Q: What does HSE06 give for a (110) film of ScPt (about 14 Å thick, with Ir for the outermost Pt)?
A: The WF is 3.89 eV.

Task: estimate the PBEsol result for orthorhombic AuSn (001) (No. 62) (11.1 Å thick film).
Answer: WF 4.29 eV

Task: estimate the r2SCAN+D3(BJ) result for a sheet of MoVSe4 (Pm) (1 layer).
Answer: WF 5.55 eV

Q: What does r2SCAN+D3(BJ)-ATM give for rhombohedral SrRh₂Zn (112̄0) (No. 166) (10.9 Å thick film)?
A: The WF is 3.74 eV.

Q: What does PBEsol give for the (101) surface of AuIn8 (I4/mmm) (8.2 Å film)?
A: The WF is 3.95 eV.

Q: What does HISS give for cubic Ti₂Rh₆B (111) (No. 225) (9.0 Å thick film)?
A: The WF is 5.15 eV.

Task: estimate the BEEF-vdW result for tetragonal BaNiSnGe₂ (100) (No. 107) (6.9 Å thick film).
Answer: WF 3.67 eV

Q: What does LDA give for cubic AgInBi (110) (No. 216) (7.2 Å thick film)?
A: The WF is 4.61 eV.

Task: estimate the HISS result for hexagonal Sc₂ZnAl₃ (101̄0) (No. 194) (13.8 Å thick film).
Answer: WF 3.61 eV

Task: estimate the r²SCAN result for tetragonal Ca₄FeO₅ (110) (No. 87) (10.4 Å thick film).
Answer: WF 1.48 eV

Q: What does r²SCAN give for tetragonal SrAg₂GaSi (100) (No. 107) (8.9 Å thick film)?
A: The WF is 3.45 eV.

Q: What does v2-sregTM give for orthorhombic Sr₃Al₂SnGe (100) (No. 44) (4.3 Å thick film)?
A: The WF is 2.89 eV.

Task: estimate the rev-vdW-DF2 result for a (001) film of elemental selenium (Se) (around 11 angstroms thick, outermost selenium swapped out for tellurium) (remark: doubtful: the cells may differ in a second way, such as a distortion that only some of them made, so their differences needn't come from the stated change).
Answer: WF 5.24 eV

Q: What does LDA give for the (110) surface of Mg2Sc2Co (I4/mmm) (8.8 Å film)?
A: The WF is 3.71 eV.

Q: What does HSE06 give for hexagonal WCo₅ (101̄0) (No. 189) (11.3 Å thick film) (remark: doubtful: the run may have ended in a false, metastable or unconverged electronic or spin state)?
A: The WF is 4.70 eV.

Q: What does HSE06 give for hexagonal ScCuIn (112̄0) (No. 194) (6.7 Å thick film)?
A: The WF is 4.31 eV.